formula  space group  theory  result
ordered Ta0.5Nb0.5O2  P2/c, No. 13  r²SCAN  mean Bader basin volume V_Bader of Ta 9.1 Å^3; mean Bader basin volume V_Bader of Nb 11.6 Å^3; mean Bader basin volume V_Bader of O 12.5 Å^3
Li2CrTiO4  Pnma, No. 62  r2SCAN+U  saturation magnetic polarisation Js 0.32 T
CaPdGa4  Pmma, No. 51  r²SCAN  imaginary part of the interband dielectric function at 3 eV 14; imaginary part of the interband dielectric function at 5 eV 6.1
Ca3Zn2In4  C2/m  r²SCAN  Zn 3d orbital occupancy per atom 10; mean energy of the filled zinc 3d states measured from the Fermi level -7.58 eV; In 5s orbital occupancy per atom 1.3; mean energy of the filled indium 5s states measured from the Fermi level -5.84 eV; In 5p orbital occupancy per atom 3.0; mean energy of the filled indium 5p states measured from the Fermi level -2.28 eV
Ca2Rh3Si5  C2/c, No. 15  r²SCAN  main component Vzz of the EFG tensor at Ca 1.04 ×10²¹ V/m²; (Vxx − Vyy)/Vzz at the Ca site 0.50; absolute value of the nuclear quadrupole coupling constant of calcium 1.03 MHz; highest-frequency Ca NQR line 0.214 MHz
La2Pd3PtAs4  P-4m2  r²SCAN  reflectivity for light of wavelength 450 nm 46 %; reflectivity for light of wavelength 550 nm 45 %; reflectivity for light of wavelength 633 nm 43 %; reflectivity for light of wavelength 650 nm 43 %
RaCo2F6  P-31m, No. 162  r2SCAN+U  m(Co) 2.65 μ_B; m(F) 0.05 μ_B
Sr2Ag3Ga4Al  P-4m2, No. 115  r²SCAN  Sr 4d PDOS at EF (states/eV/Sr atom) 0.46; Ag 4d PDOS at EF (states/eV/Ag atom) 0.077; Ga 4s PDOS at EF (states/eV/Ga atom) 0.047; Ga 4p PDOS at EF (states/eV/Ga atom) 0.55; Al 3p PDOS at EF (states/eV/Al atom) 0.25